## reactant complex of the gas-phase abstraction Ru(dmbd)(CO)3 + Cl → Ru(CH3C(CH2)C(CH2)CH2)(CO)3 + HCl, doublet; dmbd: 2,3-dimethylbutadiene
ωB97M-V//ωB97X-D3(BJ) results
remark: not checked against measurements
enthalpy at 298 K with respect to the infinitely separated reactants: -138.7 kJ mol⁻¹

## SiH4* → SiH3* + H* on Si-terminated tetragonal MoSi2(112) with 16.9 preadsorbed Si atoms/nm², 1.24 nm² cell
harmonic transition-state theory on r²SCAN+rVV10//rev-vdW-DF2 results
remark: the same calculation in rev-vdW-DF2 missed its lab check on clean surfaces' barriers; the layer has a lower arrangement that the search missed; the surface itself rearranges; counts from the reactant's rearranged layer
log10 γ at 300 °C, γ = reaction probability per gas-surface collision: -3.2

## alpha-PdBi2 (C2/m), r2SCAN structure, axes b < c < a
HSE06 + Boltzmann transport with a constant mean free path results
remark: the same calculation in r2SCAN missed its lab check
ordinary Hall coefficient R0 in the weak-field limit at 295 K, averaged over directions (negative for electron-like carriers): 1.97 ×10⁻¹⁰ m³/C

## hydroxyl-covered monoclinic HfO2(-111) with OH densities of 2.3 nm⁻² (terminal) and 2.3 nm⁻² (bridging), surface Hf atom (bonded to 6 O, and to Ru of the adsorbate; 1.6 Å below the adsorbate-free surface's top heavy atom) beside the adsorbed product of the step O-H* + Ru(EtCp)(dmpd) → O-Ru(EtCp)* + Hdmpd (dmpd = 2,4-dimethylpentadienyl), coverage 0.76 per nm²
r²SCAN on r²SCAN+rVV10 geometries results
remark: the product may have lower forms
Bader charge on Hf in the ground state: 2.56 e
final-state Bader charge of Hf, including the core-hole charge: 2.62 e

## Br atom loss from gaseous NiBr2 to form NiBr
PBE0-D3(BJ)//ωB97X-D3(BJ) results
remark: not checked against measurements
bond strength (BDE, 0 K): 3.28 eV

## Ti segregated at the Σ7 (321)[-111] symmetric tilt grain boundary in fcc Cu, substituting on the most compressed Cu site, one solute atom per 0.96 nm²
r²SCAN results
remark: this method missed its lab check
energy of the segregated solute minus that of the solute on a substitutional site in bulk Cu: 0.35 eV

## bare a-InGaZnO4 surface, surface Zn atom (bonded to 3 O, and to N of the adsorbate; 1.6 Å below the adsorbate-free surface's top heavy atom) beside reacted trisilylamine (split into H8NSi3 (on O and Zn) and H (on Ga)), coverage 0.86 per nm²
r²SCAN+rVV10 results
remark: one small patch, and a learned potential made the glass; other products may be lower
minimum Zn–O bond length: 1.91 Å
maximum bond distance r_max(Zn–O): 2.02 Å
Zn–N bond length to the adsorbate: 2.17 Å

## gaseous RuMeCl⁻, quartet, anion of: chloro(methyl)ruthenium
ωB97X-D3(BJ) results
Ru Hirshfeld charge: -0.06 e
Hirshfeld partial charge on the methyl (Me) ligand: -0.44 e
Cl Hirshfeld charge: -0.51 e
Hirshfeld ρs(Ru): 2.81
CH3 spin population (Hirshfeld): 0.07
Hirshfeld ρs(Cl): 0.11

## bare Ru(0001), F atom (bonded to 3 Ru of the surface; one of 2 alike) of reacted NF3 (split into N (on Ru) and 3 × F (on Ru)), coverage 0.99 per nm²
r²SCAN on r²SCAN+rVV10 geometries results
remark: other products may be lower
Bader charge on F in the ground state: -0.64 e
final-state Bader charge of F, including the core-hole charge: -0.04 e
gain in QTAIM electron population of the adsorbate due to the core hole (exaggerates the charge transfer): 0.47
highest minus lowest initial-state F 1s core-level shift (CLS) among like atoms: 0.08 eV

## gas-phase dissociative electron attachment e⁻ + SiCl2(NHMe2) → SiCl(NHMe2)⁻ (as loosely held pieces) + Cl
ωB97M-V//ωB97X-D3(BJ) results
remark: not checked against measurements
thermochemical threshold Eth(0 K): 4.25 eV

## [Ca(C2H4NO2)(H2O)5]+ (solvent: water), pentagonal bipyramidal, singlet, ligand bound by 2 carboxyl O; ligand, in any protonation state: glycinate
ωB97M-V/SMD//B3LYP-D4 with no outer waters results
Ca IAO atomic charge: 1.76 e
intrinsic atomic orbital charge on the glycinate ligand: -0.92 e
IAO group charge averaged over the water ligands: 0.03 e
IAO charge on the most positive H: 0.431 e

## gas-phase dissociative electron attachment e⁻ + SnH3Ph → SnH3 + Ph⁻
ωB97M-V//ωB97X-D3(BJ) results
remark: not checked against measurements
thermochemical threshold Eth(0 K): 2.18 eV